* amorphous SiOCN with 11 at.% H (Si40O40N18C10H14 model), reaction Si-N + HBr → Si-Br + H-N of one molecule with one Si-N bond, one 1.69 Å bond picked for low TS energy, with 2 O and 2 N on the attacked Si and 1 H and 2 Si on the leaving N, whose other bonds make 117° and 135° with the reacting bond: r2SCAN+rVV10 (remark: the glass is a bond-switching model) zero-point correction to the energy of the molecule beside the bond before it reacts (relative to the free gas and the empty glass) 0.05 eV
* a-SiOₓ (x = 1.5, Si44O66 model), reaction Si-Si + HCl → Si-Cl + H-Si of one molecule with one Si-Si bond, for cleavage of one 2.3 Å bond chosen for its low TS energy, with attack on Si bound to 2 O and 2 Si, the leaving-group Si joined to 3 O and 1 Si at 107°, 108° and 116° to the cleaved bond: r2SCAN+rVV10 (remark: the glass is a bond-switching model) zero-point correction to the energy of the molecule beside the bond before it reacts (relative to the free gas and the empty glass) 0.06 eV, zero-point correction to the reaction energy (from the free gas and the empty glass) 0.11 eV
* vitreous Si2N2O, reaction Si-O + H2S → Si-SH + H-O of one molecule with one Si-O bond, single typical site: bond length 1.64 Å, Si under attack with 1 O and 3 N neighbors, departing O with 2 Si neighbors and a bond angle of 133°: r2SCAN+rVV10 (remark: a learned potential made the glass; other bonds change too) zero-point correction to the energy of the molecule beside the bond before it reacts (relative to the free gas and the empty glass) 0.16 eV
* hydrogenated amorphous silicon carbide (a-SiC:H, 42 at.% H, Si40C44H60 cell), reaction Si-C + CH3OH → Si-OCH3 + H-C of one molecule with one Si-C bond, at one 1.88 Å bond picked as typical, with the attacked Si bonded to 3 C and 1 Si, and the leaving C to 2 H and 2 Si at angles of 101°, 113° and 116° to the bond: r2SCAN+rVV10 (remark: the glass is a bond-switching model) zero-point correction to the energy of the molecule beside the bond before it reacts (relative to the free gas and the empty glass) 0.07 eV, zero-point correction to the transition-state energy (relative to the free gas and the empty glass) -0.04 eV, zero-point correction to the reaction energy (from the free gas and the empty glass) 0.11 eV
* hydrogenated a-Si containing 10 atomic percent hydrogen (represented by H12Si108), reaction Si-Si + CH3OH → Si-OCH3 + H-Si of one molecule with one Si-Si bond, for cleavage of one 2.47 Å bond selected for a low saddle-point energy, between the attacked Si (bonded to 4 Si) and the leaving Si (bonded to 4 Si, at 102°, 104° and 135° to the bond): r2SCAN+rVV10 (remark: a learned potential made the glass; other bonds change too; some cells of the glass have a lower form) zero-point correction to the energy of the molecule beside the bond before it reacts (relative to the free gas and the empty glass) 0.08 eV
* Si52N56H16 model of Si-rich a-SiN:H with 13% hydrogen content, reaction Si-Si + H2 → Si-H + H-Si of one molecule with one Si-Si bond, at one 2.37 Å bond picked as typical, with the attacked Si bonded to 2 N and 2 Si, and the leaving Si to 1 H, 2 N and 1 Si at angles of 100°, 114° and 119° to the bond: r2SCAN+rVV10 (remark: the glass is a bond-switching model) zero-point correction to the energy of the molecule beside the bond before it reacts (relative to the free gas and the empty glass) 0.06 eV, zero-point correction to the reaction energy (from the free gas and the empty glass) 0.19 eV
* amorphous Y2Si2O7, reaction Y-O + NH3 → Y-NH2 + H-O of one molecule with one Y-O bond, at one 2.3 Å bond picked as typical, with the attacked Y bonded to 7 O, and the leaving O to 1 Si and 3 Y at angles of 98°, 105° and 129° to the bond: r2SCAN+rVV10 (remark: a learned potential made the glass) zero-point correction to the energy of the molecule beside the bond before it reacts (relative to the free gas and the empty glass) 0.14 eV
* amorphous GeSe2, reaction Ge-Se + HF → Ge-F + H-Se of one molecule with one Ge-Se bond, at one 2.44 Å bond picked for a low transition state, with the attacked Ge bonded to 2 Se, and the leaving Se to 2 Ge at an angle of 94° to the bond: r2SCAN+rVV10 (remark: a learned potential made the glass) zero-point correction to the energy of the molecule beside the bond before it reacts (relative to the free gas and the empty glass) 0.04 eV
* amorphous WO3, reaction W-O + HCl → W-Cl + H-O of one molecule with one W-O bond, at one 1.7 Å bond picked for a low transition state, with the attacked W bonded to 5 O, and the leaving O to 1 W: r2SCAN+rVV10 (remark: a learned potential made the glass; its cells are open ones, with large voids) zero-point correction to the energy of the molecule beside the bond before it reacts (relative to the free gas and the empty glass) 0.06 eV
* vitreous AlN, reaction Al-N + H2S → Al-SH + H-N of one molecule with one Al-N bond, at one 1.81 Å bond picked for a low transition state and for a low product, with the attacked Al bonded to 4 N, and the leaving N to 4 Al at angles of 86°, 109° and 126° to the bond: r2SCAN+rVV10 (remark: a learned potential made the glass; other bonds change too) zero-point correction to the energy of the molecule beside the bond before it reacts (relative to the free gas and the empty glass) 0.14 eV
* amorphous La2Si2O7, reaction La-O + CH3OH → La-OCH3 + H-O of one molecule with one La-O bond, at one 2.16 Å bond picked for a low transition state and for a low product, with the attacked La bonded to 6 O, and the leaving O to 3 La at angles of 127° and 138° to the bond: r2SCAN+rVV10 (remark: a learned potential made the glass; other bonds change too; the starting state may be no true minimum) zero-point correction to the energy of the molecule beside the bond before it reacts (relative to the free gas and the empty glass) 0.07 eV
* vitreous HfAl2O5, reaction Hf-O + NH3 → Hf-NH2 + H-O of one molecule with one Hf-O bond, cleavage of one 1.95 Å bond chosen for a low-lying transition state, between an attacked Hf bonded to 6 O and a leaving O bonded to 1 Al and 1 Hf with a bond angle of 161°: r2SCAN+rVV10 (remark: a learned potential made the glass; other bonds change too; includes a lasting rearrangement of the glass) zero-point correction to the energy of the molecule beside the bond before it reacts (relative to the free gas and the empty glass) 0.14 eV
* amorphous As2Se3, reaction As-As + HF → As-F + H-As of one molecule with one As-As bond, at one 2.55 Å bond picked for a low transition state, with the attacked As bonded to 2 Se and 1 As, and the leaving As to 2 Se and 1 As at angles of 101° and 103° to the bond: r2SCAN+rVV10 (remark: a learned potential made the glass) zero-point correction to the energy of the molecule beside the bond before it reacts (relative to the free gas and the empty glass) 0.04 eV, zero-point correction to the reaction energy (from the free gas and the empty glass) 0.01 eV
* vitreous SnO2, reaction Sn-O + NH3 → Sn-NH2 + H-O of one molecule with one Sn-O bond, one site picked for a low-lying product, d(Sn–O) = 2.04 Å, ∠Sn–O–Sn = 141°, attacked Sn bound to 6 O, leaving O to 2 Sn: r2SCAN+rVV10 (remark: a learned potential made the glass; other bonds change too) zero-point correction to the energy of the molecule beside the bond before it reacts (relative to the free gas and the empty glass) 0.14 eV, zero-point correction to the reaction energy (from the free gas and the empty glass) 0.15 eV
* vitreous Si4O5N2, reaction Si-N + HBr → Si-Br + H-N of one molecule with one Si-N bond, single representative site, d(Si–N) = 1.73 Å, attacked Si coordination: 2 O + 2 N, leaving N coordination: 3 Si, ∠Si–N–Si = 123° and 125° to the breaking bond: r2SCAN+rVV10 (remark: a learned potential made the glass) zero-point correction to the energy of the molecule beside the bond before it reacts (relative to the free gas and the empty glass) 0.07 eV
* OSG (SiCOH) with one methyl group per three Si atoms (modeled as Si30C10O55H30), reaction Si-CH3 + CH3OH → Si-OCH3 + CH4 of one molecule with one Si-CH3 bond, single site chosen for a low-energy transition state: bond length 1.83 Å, Si under attack with 3 O and 1 C neighbors, departing C with 3 H and 1 Si neighbors and angles to the bond of 108°, 112° and 113°: r2SCAN+rVV10 (remark: the glass is a bond-switching model) zero-point correction to the energy of the molecule beside the bond before it reacts (relative to the free gas and the empty glass) 0.04 eV, zero-point correction to the transition-state energy (relative to the free gas and the empty glass) -0.08 eV, zero-point correction to the reaction energy (from the free gas and the empty glass, with the by-product removed to the gas) -0.02 eV